Simulation summary

* AgF3Mg (No. 148): HSE06 hybrid DFT calculated smallest valence-to-conduction band separation at the same k-point 3.98 eV, density 4.58 g/cm^3, ΔE vs. competing phases 25 meV/atom
* Cl4RbTi (No. 63): r2SCAN+U+rVV10 calculated smallest valence-to-conduction band separation at the same k-point 1.81 eV
* As6Re3Si (No. 42): HSE06 hybrid DFT calculated smallest valence-to-conduction band separation at the same k-point 1.06 eV
* Li2O6ReW (No. 146): r2SCAN meta-GGA calculated smallest valence-to-conduction band separation at the same k-point 0.65 eV
* BiClFeO3Tl (No. 129): r2SCAN+U calculated smallest valence-to-conduction band separation at the same k-point 2.40 eV
* CdPbPo2 (P3m1): HSE06 hybrid DFT calculated smallest valence-to-conduction band separation at the same k-point 1.12 eV
* BaGeN2 (No. 64): HSE06 hybrid DFT calculated smallest valence-to-conduction band separation at the same k-point 3.47 eV
* BiMn5Te8 (No. 156): HSE06 hybrid DFT calculated smallest valence-to-conduction band separation at the same k-point 1.01 eV
* ordered MnSe0.5S0.5 (No. 166): DFT (PBE) calculated smallest valence-to-conduction band separation at the same k-point 0.91 eV
* FO3V2 (No. 63): r2SCAN+U+rVV10 calculated smallest valence-to-conduction band separation at the same k-point 0.76 eV
* Br3CrK (No. 9): r2SCAN+U+rVV10 calculated smallest valence-to-conduction band separation at the same k-point 0.97 eV
* B2LaO6Sc (No. 167): HSE06 hybrid DFT calculated smallest valence-to-conduction band separation at the same k-point 6.85 eV
* AgFe(CO3)2 (R-3): r2SCANh calculated smallest valence-to-conduction band separation at the same k-point 2.28 eV, density 4.37 g/cm^3
* Cs4O8SrV2 (No. 166): DFT (PBE) calculated smallest valence-to-conduction band separation at the same k-point 3.62 eV
* CsO6Pb2Sc (No. 162): HSE06 hybrid DFT calculated smallest valence-to-conduction band separation at the same k-point 3.12 eV
* MgMnO7P2 (No. 5): r2SCAN meta-GGA calculated smallest valence-to-conduction band separation at the same k-point 3.83 eV